* tetragonal (P42/nmc) HfO2 with Sc on 12.5% of the cation sites and compensating vacancies on 3.12% of the O sites, clamped to the polar phase's (001) plane at 0% biaxial strain, in its own lowest orientation, one quasi-random Hf28Sc4O62 cell: LDA (remark: not checked against measurements; the tetragonal cell is distorted, and is tetragonal only on average) average ion-clamped dielectric constant ε_∞ 5.08
* polar orthorhombic (Pca21) ZrO2 with Al on 12.5% of the cation sites and compensating vacancies on 3.12% of the O sites, with the dopants filling adjacent cation planes in turn, normal to the polar phase's c axis, stress-free, Zr28Al4O62 cell: r2SCAN (remark: not checked against measurements; the polar phase is strongly distorted) average ion-clamped dielectric constant ε_∞ 4.76
* P21/c ZrO2 with 3.12% of the cations replaced by La and 3.12% by V, stress-free, one quasi-random Zr30LaVO64 cell: PBEsol (remark: not checked against measurements) average ion-clamped dielectric constant ε_∞ 5.43
* praseodymium-doped tetragonal Hf0.5Zr0.5O2 (space group P42/nmc) with Pr on 12.5% of its cation sites and compensating vacancies on 3.12% of its O sites, stress-free, one quasi-random Hf14Zr14Pr4O62 cell: r2SCAN (remark: not checked against measurements; the tetragonal cell is distorted, and is tetragonal only on average; the atoms moved further after the cell was relaxed, which leaves some stress) average ion-clamped dielectric constant ε_∞ 4.82
* vacancy-compensated Pr-doped ZrO2 (monoclinic, P21/c) with 12.5% Pr on cation sites and 3.12% vacancies on O sites, stress-free, one quasi-random Zr28Pr4O62 cell: HSE06 (remark: not checked against measurements) average ion-clamped dielectric constant ε_∞ 4.41
* polar Pca2₁ phase of HfO2 with 6.25 cat.% Ca and 12.5 cat.% Ta, stress-free, one quasi-random Hf26Ta4Ca2O64 cell: LDA (remark: not checked against measurements) average ion-clamped dielectric constant ε_∞ 5.23
* monoclinic (P21/c) ZrO2 where V occupies 3.12% of the cation sites and N occupies 1.56% of the anion sites, stress-free, one quasi-random Zr31VO63N cell: PBEsol (remark: not checked against measurements) average ion-clamped dielectric constant ε_∞ 5.42
* (Mg, Nb)-codoped t-Hf0.5Zr0.5O2 (P42/nmc) with dopants on 6.25% and 12.5% of cation sites, respectively, stress-free, one quasi-random Hf13Zr13Nb4Mg2O64 cell: PBEsol (remark: not checked against measurements; the tetragonal cell is distorted, and is tetragonal only on average) average ion-clamped dielectric constant ε_∞ 5.46
* (Si, Ce)-codoped t-HfO2 (P42/nmc) with dopants on 3.12% and 3.12% of cation sites, respectively, stress-free, one quasi-random Hf30SiCeO64 cell: PBEsol (remark: not checked against measurements; the tetragonal cell is distorted, and is tetragonal only on average) average ion-clamped dielectric constant ε_∞ 5.16
* P21/c HfO2 with 3.12% of the cations replaced by Mg and 6.25% by Nb, stress-free, one quasi-random Hf29Nb2MgO64 cell: r²SCAN+rVV10 (remark: not checked against measurements) average ion-clamped dielectric constant ε_∞ 4.67
* monoclinic (P21/c) Hf0.5Zr0.5O2 where Sc occupies 3.12% of the cation sites and H occupies 1.56% of the anion sites, stress-free, one quasi-random Zr16Hf15ScO63H cell: PBEsol (remark: not checked against measurements) average ion-clamped dielectric constant ε_∞ 5.13